First-principles data

Ag₂SrSbAs [No. 129] was studied in DFT (PBEsol), where its bulk elastic modulus equals 67 GPa.

Within SevenNet-l3i5+D3(BJ) (machine-learned potential), a two-dimensional crystal of Y₂CI₂ [No. 164] (layer count 3) is found to have a cleavage energy Ecl of 0.33 J m-2.